DFT results

Ag2CdSnSeS3 (Pc), (010) surface by r2SCAN+rVV10 => E_vac − E_VBM 6.00 eV
LaI2Br (Cmc21), (010) surface by r2SCAN+rVV10 => E_vac − E_VBM 6.51 eV
Ba3Si6O12N2 (P-3), (0001) surface by r2SCAN => E_vac − E_VBM 4.39 eV
Ge2Sb2Se5 (P-3m1), (0001) surface by r2SCAN+D4 => E_vac − E_VBM 5.27 eV